Computed values

Within r2SCAN+rVV10, a surface O atom (bonded to 2 Ru, and to Hf of the adsorbate; 0.5 Å above the adsorbate-free surface's top heavy atom) beside intact adsorbed HfI4 on (2×2)-O_hcp/Ru(0001) at θ_O = 0.25 (areal coverage of 0.99 per square nanometer) (remark: partly dissociated, with a bond stretched by over 18%; a bond of the surface opens) is found to have a shortest bond length O-Ru of 2.14 Å, a longest bond length O-Ru of 2.19 Å and a bond length O-Hf (to the adsorbate) of 1.92 Å.
N-doped 4H-SiC (P6₃mc, 1.3×10²¹ cm⁻³, 2.78% of C sites substituted) (neutral impurity under periodic boundary conditions, hexagonal-layer site surrounded by 4 Si, site-symmetry group 3m, cell held at the undoped r2SCAN lattice, without spin-orbit coupling) was studied in LAK on r2SCAN geometries (remark: the same calculation in HSE06 missed its lab check; another form is close in energy, and other methods may prefer it), where its Fermi level above the valence band edge equals 3.318 eV, its optical effective mass of the electrons equals 0.476 m_e and its unscreened plasma energy equals 1.97 eV.
Within RPBE, the Σ5 (210)[001] symmetric tilt grain boundary in fcc Al (0 K tensile test along the GB normal without lateral cell relaxation, 450 eV cutoff, 32-site bicrystal with a minimum width of 4.0 Å and a boundary every 15 Å) (remark: not checked against measurements; usually a few % past an instability) is found to have an ideal tensile strength (the highest normal stress) of 9.5 GPa.
Within r2SCAN + spin-orbit coupling + Boltzmann transport with a constant mean free path, Li4Ba3Bi4 [Immm, #71] (structure optimized with r2SCAN, axes chosen so that c > b > a) (remark: the same calculation in r2SCAN missed its lab check; without dispersion, so weakly bound layers or chains may lie too far apart; so anisotropic that a polycrystal's value can lie far from the mean) is found to have an ordinary weak-field Hall coefficient at 295 K (negative if electron-like) (field along a) of 15.3 ×10⁻¹⁰ m³/C, an ordinary weak-field Hall coefficient at 295 K (negative if electron-like) (field along b) of 106 ×10⁻¹⁰ m³/C, an ordinary weak-field Hall coefficient at 295 K (negative if electron-like) (field along c) of -14.6 ×10⁻¹⁰ m³/C and an ordinary weak-field Hall coefficient at 295 K (negative if electron-like) (averaged over directions) of 35.6 ×10⁻¹⁰ m³/C.
Within DFT (PBEsol), Si-substituted anatase TiO2 (1 Si on Ti sites per 8 formula units) ((001) epilayer, biaxial strain +2%, SG P-42m, parent anatase axes, a ≤ b) (remark: the same calculation in PBEsol on the r2SCAN+rVV10 structure missed its lab check) is found to have an optical permittivity along a of 6.43, an optical permittivity along b of 6.43 and an optical permittivity along c of 6.14.
Within r2SCAN-D4//ωB97X-D3(BJ), the gas-phase dissociative ionization e⁻ + SnCl3(SMe) → SnCl2(SMe) + Cl⁺ + 2 e⁻ (remark: not checked against measurements) is found to have a thermochemical threshold energy at 0 K of 16.50 eV.
Within collision theory for hard spheres 5 Å across, RhCl3 + AlI3 → RhCl2I + AlClI2 (gas-phase ligand exchange) (remark: not checked against measurements; no saddle was found, and the real rate may be far lower; needs a change of spin, so may be far slower; the pair may be trapped as a complex) is found to have a log10 of an upper bound on the rate constant in cm³ molecule⁻¹ s⁻¹ (100 °C, singlet path, high-pressure limit) of -9.7, a log10 of an upper bound on the rate constant in cm³ molecule⁻¹ s⁻¹ (200 °C, singlet path, high-pressure limit) of -9.7, a log10 of an upper bound on the rate constant in cm³ molecule⁻¹ s⁻¹ (300 °C, singlet path, high-pressure limit) of -9.6 and a log10 of an upper bound on the rate constant in cm³ molecule⁻¹ s⁻¹ (400 °C, singlet path, high-pressure limit) of -9.6.
Within optB88-vdW//rev-vdW-DF2, atomic C overlayer on the Si-terminated (112) plane of MoSi2 with tetragonal crystal structure (supercell area of 1.24 nm²) (remark: not checked against measurements; the surface itself rearranges; at best metastable in rev-vdW-DF2) is found to have a mean formation energy per adsorbate (8.1 per nm², against CH4(g) and H2(g)) of 2.31 eV.
Hf0.5Zr0.5O2 (polar orthorhombic, No. 29) doped with Y and Ta on 6.25% and 6.25% of the cation sites respectively (one Hf14Zr14Y2Ta2O64 quasi-random supercell as a single-domain (001) film, equibiaxial strain of 0%, Voigt axes set with 1 on the long axis and 3 on the polarization vector counted from the fluorite structure) was studied in DFT-LDA (remark: not checked against measurements), where its piezoelectric constant d33,f of a clamped film (along its normal) equals -4.34 pm/V.
Within hybrid DFT (HSE06), a stack of orthorhombic Hf0.5Zr0.5O2 between TiN(111) electrodes with 5.6 more O per nm² (interface #1) (remark: one small model of the interface; run without spin; this method failed its lab check on electron barriers) is found to have a hole barrier from the Fermi level to the oxide's VBM of 5.24 eV.
Within HSE06 + Boltzmann transport with a constant relaxation time, YGa6 [P4/nbm, #125] (r²SCAN geometry) (remark: the same calculation in r2SCAN missed its lab check on Hall coefficients for a constant mean free path; so anisotropic that a polycrystal's value can lie far from the mean) is found to have an ordinary weak-field Hall coefficient at 295 K (negative if electron-like) (field along a) of -3.35 ×10⁻¹⁰ m³/C, an ordinary weak-field Hall coefficient at 295 K (negative if electron-like) (field along c) of 0.385 ×10⁻¹⁰ m³/C and an ordinary weak-field Hall coefficient at 295 K (negative if electron-like) (averaged over directions) of -2.10 ×10⁻¹⁰ m³/C.
Within scalar-relativistic PBE0, a two-atom system of uncharged Ca and Y in free space (zero of energy at infinitely separated atoms, lowest electronic state obtained) (remark: not checked against measurements) is found to have an interaction energy (2 Å apart) of 3.596 eV, an interaction energy (2.2 Å apart) of 1.880 eV, an interaction energy (2.4 Å apart) of 1.007 eV, an interaction energy (2.6 Å apart) of 0.345 eV and an interaction energy (2.8 Å apart) of -0.083 eV.